Simulation summary

* RbI₃O₈ (space group P-4, no. 81): r²SCAN+rVV10 convex hull distance ΔE_hull 22 meV/atom, E_coh 2.92 eV per atom, volumetric mass density 4.86 g/cm³, spin-orbit-corrected formation energy per atom -0.576 eV per atom
* Zn₂Ga₄Al (space group R-3m, no. 166): r2SCAN E_form 0.1 eV per atom
* AgSn (space group P6₃/mmc, no. 194): r2SCAN occupation n_4d per Ag atom 9.8, E_F-referenced center of mass of the occupied Ag 4d partial DOS -5.36 eV, occupation n_5s per Sn atom 1.7, E_F-referenced center of mass of the occupied Sn 5s partial DOS -7.08 eV, occupation n_5p per Sn atom 2.7, E_F-referenced center of mass of the occupied Sn 5p partial DOS -2.84 eV
* ScCuIn (space group Pmma): r2SCAN interband ε_2 at 0.5 eV 41, interband ε_2 at 0.75 eV 43, interband ε_2 at 1 eV 50, interband ε_2 at 1.25 eV 32, interband ε_2 at 1.5 eV 28, interband ε_2 at 2 eV 20